near-interfacial (V_O + NH) defect in a-SiO₂/a-InGaZnO₄ heterostructure model 2, 1.7 Å from interface 1 on the amorphous SiO₂ side by r2SCAN (remark: one site in one model; not checked against measurements) -> free-radical NH binding energy (positive for binding), total charge 0 unchanged 7.01 eV, energy gained on binding a free NH radical with the Fermi level at the bottom of the amorphous InGaZnO₄ conduction band 7.01 eV